formula & space group & system & theory & volume [Å³/atom] \\
\hline
HgMgS$_2$ & R-3m & at p = 4 GPa & PBEsol & 22.0 \\